DFT results

Crystal  Symmetry  System  Method  Remark  Result
Li5Pd  P-62m, #189  -  DFT (PBEsol)  -  volume per atom 15.7 Å^3/atom
La4Pt2Cu5Ag  Fmm2, #42  -  DFT (r2SCAN)  -  volume per atom 21.7 Å^3/atom
Sc2InGaO6  P-3m1, #164  uniaxial strain ε = -1% along [0001]  DFT (PBEsol)  -  lowest optical phonon frequency at Γ (imaginary shown as negative) 68.78 cm^-1
Ni3GaSi2  P6/mmm  -  hybrid DFT (HSE06)  doubtful: it includes the strain energy of another functional's geometry  formation energy from the elements -0.49 eV/atom